Computed values

r2SCAN molecular dynamics predicts that one impact of a neutral 25 eV Ar atom on hydroxylated monoclinic HfO2(001), with 7.6 bridging OH per nm², after adding 7.6 HF per nm² (incident along the normal, aimed at a point 0.1 Å from the highest Hf atom, on a line that passes 0.70 Å from F at the top and 1.99 Å from H at the top, slab at 0 K, depths below the host's highest atom, negative above it) (remark: one trajectory, not a mean) has a nearest-neighbor distance dNN of the projectile at 78.7 fs of 2.21 Å, a nearest-neighbor distance dNN of the projectile at 96.8 fs of 2.48 Å, a nearest-neighbor distance dNN of the projectile at 113.6 fs of 2.47 Å, a nearest-neighbor distance dNN of the projectile at 145.9 fs of 3.07 Å and a nearest-neighbor distance dNN of the projectile at 162.1 fs of 3.07 Å.

r2SCAN molecular dynamics predicts that one impact of a neutral 25 eV Ne atom on amorphous SiO₂ surface with a free OH density of 1.4 nm⁻² (incident along the normal, aimed at a point 0.1 Å from the highest Si atom, on a line that passes 1.28 Å from O at the top and 1.96 Å from H 0.1 Å above the top, slab at 0 K, depths below the host's highest atom, negative above it) (remark: one trajectory, not a mean; a learned potential made the glass) has a nearest-neighbor distance dNN of the projectile at 30.1 fs of 2.01 Å, a nearest-neighbor distance dNN of the projectile at 37.6 fs of 2.33 Å and a nearest-neighbor distance dNN of the projectile at 45.1 fs of 2.82 Å.